DFT results

| Formula | Method | Remark | Result |
|---|---|---|---|
| Ga–Ge–Te glass (9 at.% Ga, 7 at.% Ge and 84 at.% Te) | r2SCAN with HSE06's shift | a learned potential made the glass | index of refraction (n) for 1550 nm light 4.483 |
| Sn₀.₅Ge₀.₃Ga₀.₂Ox glass | r2SCAN with HSE06's shift | a learned potential made the glass | calculated Eg (Tauc) 2.67 eV; index of refraction (n) for 633 nm light 1.966 |
| Al₀.₃₇Ta₀.₃₅Hf₀.₂₈Ox glass | r2SCAN with HSE06's shift | a learned potential made the glass | calculated Eg (Tauc) 4.99 eV; index of refraction (n) for 633 nm light 1.957 |
| La₀.₃₅Ti₀.₃₅Nb₀.₃Ox glass | DFT (r2SCAN) | a learned potential made the glass | static relative permittivity 25.5 |
| Ge–Sb–Te–S glass (10 at.% Ge, 28 at.% Sb, 37 at.% Te and 25 at.% S) | r2SCAN with HSE06's shift | a learned potential made the glass; this method failed a lab check: Tauc gap, between like materials | calculated Eg (Tauc) 0.921 eV |
| amorphous Ta84Hf16 oxide | r2SCAN with HSE06's shift | a learned potential made the glass | calculated Eg (Tauc) 4.65 eV; index of refraction (n) for 633 nm light 2.121 |
| Co–B glass (69 at.% Co and 31 at.% B) | DFT (r2SCAN) | a learned potential made the glass | density 8.045 g/cm^3; CN_avg 11.9; bond length (mean) 2.345 Å; energy of formation from the elements -0.0132 eV atom⁻¹ |
| Ta₀.₃₆Nb₀.₃₃Al₀.₃₁Ox glass | DFT (r2SCAN) | a learned potential made the glass | static relative permittivity 13.7 |
| In₀.₄₃Zn₀.₂₆W₀.₂Sn₀.₁₁Ox glass | r2SCAN with HSE06's shift | a learned potential made the glass | calculated Eg (Tauc) 3.24 eV; index of refraction (n) for 633 nm light 2.078 |
| Al₀.₄₅Mg₀.₃₆Si₀.₁₉Ox glass | hybrid DFT (HSE06) | a learned potential made the glass | calculated bandgap with tail states 4.99 eV |
| Sn₀.₅₅In₀.₂₂Al₀.₁₃Zn₀.₁Ox glass | r2SCAN+rVV10 | a learned potential made the glass | density 6.253 g/cm^3; modulus of elasticity in tension 121 GPa; mean coordination of the cations 5.51; bond length (mean) 2.049 Å; energy of formation from the elements -1.92 eV atom⁻¹ |
| Ge–Te–Se glass (36 at.% Ge, 42 at.% Te and 22 at.% Se) | r2SCAN with HSE06's shift | a learned potential made the glass; this method failed a lab check: Tauc gap, between like materials | calculated Eg (Tauc) 0.770 eV |
| Si-Mg-O-N glass (cation ratio Si:Mg = 77:23, N/(N+O) = 0.68) | r2SCAN+rVV10 | a learned potential made the glass | density 2.921 g/cm^3; modulus of elasticity in tension 183 GPa; mean coordination of the cations 4.15; bond length (mean) 1.819 Å; energy of formation from the elements -1.66 eV atom⁻¹ |
| silicon-nitrogen glass (48 at.% Si and 52 at.% N, ρ = 3.041 g/cm³) | DFT (r2SCAN) | a learned potential made the glass | static relative permittivity 9.89 |
| Si–Te–S glass (12 at.% Si, 29 at.% Te and 59 at.% S) | r2SCAN+rVV10 | a learned potential made the glass | density 3.359 g/cm^3; modulus of elasticity in tension 14.7 GPa; CN_avg 2.33; bond length (mean) 2.324 Å; energy of formation from the elements -0.144 eV atom⁻¹ |
| amorphous Ti60Si25Zr15 oxide | DFT (r2SCAN) | a learned potential made the glass | static relative permittivity 17.8 |
| amorphous W67Ni33 | DFT (r2SCAN) | a learned potential made the glass | density 16.48 g/cm^3; CN_avg 12.5; bond length (mean) 2.741 Å; energy of formation from the elements 0.270 eV atom⁻¹ |
| amorphous Si49B21Al15Zn15 oxide | r2SCAN+rVV10 | a learned potential made the glass | density 2.589 g/cm^3; modulus of elasticity in tension 58.0 GPa; mean coordination of the cations 3.83; bond length (mean) 1.665 Å; energy of formation from the elements -2.73 eV atom⁻¹ |
| Ge–Te–S glass (17 at.% Ge, 26 at.% Te and 57 at.% S) | r2SCAN+rVV10 | a learned potential made the glass | density 3.609 g/cm^3; modulus of elasticity in tension 16.1 GPa; CN_avg 2.36; bond length (mean) 2.336 Å; energy of formation from the elements -0.0896 eV atom⁻¹ |
| Ta₀.₅₇La₀.₂₅Hf₀.₁₈Ox glass | r2SCAN+rVV10 | a learned potential made the glass | density 7.626 g/cm^3; modulus of elasticity in tension 86.0 GPa; mean coordination of the cations 6.27; bond length (mean) 2.162 Å; energy of formation from the elements -3.35 eV atom⁻¹ |
| Ge–Se glass (39 at.% Ge and 61 at.% Se) | r2SCAN with HSE06's shift | a learned potential made the glass | index of refraction (n) for 1550 nm light 2.841 |
| amorphous La59Si41 oxide | r2SCAN+rVV10 | a learned potential made the glass | density 5.056 g/cm^3; modulus of elasticity in tension 71.9 GPa; mean coordination of the cations 5.94; bond length (mean) 2.276 Å; energy of formation from the elements -3.50 eV atom⁻¹ |
| Si-Al-O-N glass (cation ratio Si:Al = 63:37, N/(N+O) = 0.21) | DFT (r2SCAN) | a learned potential made the glass | form. energy -2.513 eV atom⁻¹ |
| Si₀.₇₅P₀.₁₁Mg₀.₀₈K₀.₀₆Ox glass | DFT (r2SCAN) | a learned potential made the glass | static relative permittivity 4.49 |
| Ge–Se–S glass (14 at.% Ge, 23 at.% Se and 63 at.% S) | r2SCAN with HSE06's shift | a learned potential made the glass | index of refraction (n) for 1550 nm light 2.167 |
| GaMgOx glass (Ga:Mg = 95:5) | DFT (r2SCAN) | a learned potential made the glass | static relative permittivity 11.2 |
| Ge–Sb–Te–Se glass (17 at.% Ge, 30 at.% Sb, 34 at.% Te and 19 at.% Se) | r2SCAN+rVV10 | a learned potential made the glass | density 5.554 g/cm^3; modulus of elasticity in tension 22.8 GPa; CN_avg 2.77; bond length (mean) 2.751 Å; energy of formation from the elements -0.0347 eV atom⁻¹ |
| Zn₀.₄₄Si₀.₂₉In₀.₂₇Ox glass | DFT (r2SCAN) | a learned potential made the glass | static relative permittivity 11.1 |
| Ga–Ge–Sb–Se glass (6 at.% Ga, 25 at.% Ge, 14 at.% Sb and 55 at.% Se) | r2SCAN with HSE06's shift | a learned potential made the glass | index of refraction (n) for 1550 nm light 3.290 |
| Si₀.₅₆Ge₀.₃₆Ca₀.₀₈Ox glass | r2SCAN with HSE06's shift | a learned potential made the glass | calculated Eg (Tauc) 5.16 eV; index of refraction (n) for 633 nm light 1.556 |
| Zr-Hf-O-N glass (cation ratio Zr:Hf = 71:29, N/(N+O) = 0.37) | r2SCAN+rVV10 | a learned potential made the glass | density 6.674 g/cm^3; modulus of elasticity in tension 147 GPa; mean coordination of the cations 5.99; bond length (mean) 2.141 Å; energy of formation from the elements -2.88 eV atom⁻¹ |
| Mg₀.₅₁Si₀.₂₈Al₀.₂₁Ox glass | DFT (r2SCAN) | a learned potential made the glass | form. energy -2.957 eV atom⁻¹ |